DFT results

Task: estimate the DFT (PBEsol) result for Cd5ZnS6 [P3m1] (-0.5% biaxial strain in the (0001) plane) (remark: without LO-TO splitting).
Answer: highest Γ-point phonon frequency 323 cm^-1

Q: What does SevenNet-0 (machine-learned potential) give for GaInAl₂O₆ [P6̄m2, #187] (remark: without LO-TO splitting)?
A: The highest Γ-point phonon frequency is 813 cm^-1.

Task: estimate the SevenNet-0 (machine-learned potential) result for TaSbS₅ [I4mm, #107] (remark: doubtful: it relaxed to a cell whose proportions differ from the given one's by over 8%; without LO-TO splitting).
Answer: highest Γ-point phonon frequency 551 cm^-1

Task: estimate the PET-OMat-S (machine-learned potential) result for Cd4Mg2S3Se3 [P3m1] (remark: without LO-TO splitting).
Answer: highest Γ-point phonon frequency 345 cm^-1